When a C atom (in C2H5; bonded to 2 H and C, and to Si of the surface) of reacted AlEt3 (split into C4H10Al (on O) and C2H5 (on Si)) on amorphous SiO₂ with 4.1 OH groups/nm² (at a coverage of 0.69/nm²) is calculated with PBEsol ΔSCF on r2SCAN+rVV10 geometries (remark: its lab check passed, but had no case like this; one small patch, and a learned potential made the glass; the surface is metastable, as it has a lower form; other products may be lower), the C 1s BE (vs. E_vac of the adsorbate-free surface, one-point calibration to experiment) is 289.99 eV.